Computed values

r2SCAN predicts that orthorhombic Ba4Pd3Cu [Pmm2, No. 25] has an interband ε2 (0.5 eV) of 19, an interband ε2 (0.75 eV) of 15, an interband ε2 (1 eV) of 20, an interband ε2 (1.25 eV) of 19, an interband ε2 (1.5 eV) of 14 and an interband ε2 (2 eV) of 11.